Computed values

Within r2SCAN meta-GGA, Sc3Lu2O7 (C2/m) is found to have a ρ of 7.17 g/cm³, a signed distance to the hull of all other phases (positive above) of 31 meV/atom, a cohesive energy of 7.11 eV per atom and a total density of states (TDOS) at EF of 0.10 per eV per atom.
Within r2SCAN meta-GGA, Zn9S8 (Imm2) is found to have a ρ of 4.24 g/cm³ and a cohesive energy of 2.98 eV per atom.
Within r2SCAN meta-GGA, Ba3NaSiS3 (I-43m) is found to have a ρ of 3.72 g/cm³, a signed distance to the hull of all other phases (positive above) of 54 meV/atom and a cohesive energy of 4.38 eV per atom.
Within r2SCAN meta-GGA, zinc hexafluorogermanate (R-3) is found to have a ρ of 4.43 g/cm³, a signed distance to the hull of all other phases (positive above) of -99 meV/atom and a cohesive energy of 3.98 eV per atom.
Y2Ca3O6 (P-3m1) was studied in r2SCAN meta-GGA, where its ρ equals 4.28 g/cm³, its signed distance to the hull of all other phases (positive above) equals 56 meV/atom and its cohesive energy equals 6.33 eV per atom.
Within r2SCAN meta-GGA, MnFeAl4 (P4/mmm) (no spin) is found to have a ρ of 4.77 g/cm³, a cohesive energy of 3.87 eV per atom and a total density of states (TDOS) at EF of 1.206 per eV per atom.
Within r2SCAN meta-GGA, VCu2NaO4 (C2/c) is found to have a ρ of 4.23 g/cm³, a signed distance to the hull of all other phases (positive above) of 68 meV/atom and a cohesive energy of 4.80 eV per atom.
Within r2SCAN+rVV10, Mo2WTa2O14 (P-1) is found to have a ρ of 6.04 g/cm³, a signed distance to the hull of all other phases (positive above) of 25 meV/atom and a cohesive energy of 6.55 eV per atom.